Computed values

According to PET-OMat-S (machine-learned potential), an ordered W₀.₅Mo₀.₅N(112̄0) slab (space group P3m1) (5.8 Å film) has a surface energy per unit area of 1.26 J m-2.
At the PET-OMAD-S (machine-learned potential) level, an YF₃(101̄0) slab (space group P3̄m1) (17.0 Å film) shows a surface energy per unit area of 0.40 J m-2.
According to r²SCAN, the (100) surface of MgAlB4 (space group Immm) (7.6 Å film) (remark: doubtful) has a work function of 4.73 eV.
At the GGA-PBE level, a TaVC(112̄0) slab (space group P3m1) (6.1 Å film) shows an electronic DOS in a window of about ±0.2 eV centered on the Fermi energy of 1.017 states/eV per atom.
At the r²SCAN level, Ga substituting for Al (site 2 of 3) in ReAl6 (space group Cmcm) (1 in 24) shows an electronic DOS in a window of about ±0.4 eV centered on the Fermi energy of 0.232 states/eV per atom.
According to LDA, a nanosheet of InTe (space group P6₃/mmc) (1 layer) has a cleaving energy of 0.17 J m-2.
At the rSCAN level, TiO₂ (space group P6₂22) shows an electron effective mass m* of 1.21 m_e. In experiments on TiO2 (anatase, I41/amd), the electron mass is 1 m_e (approximate).
According to LAK, a neutral vacancy on the Si sublattice (next to 1 Ge, 3 Mo, 2 Nb and 4 Si) in Nb₂Mo₂Ge₃Si₅ (space group Amm2) (36-atom cell, from the pure elements) (remark: doubtful: it includes the strain energy of another functional's geometry) has a formation enthalpy of 2.77 eV.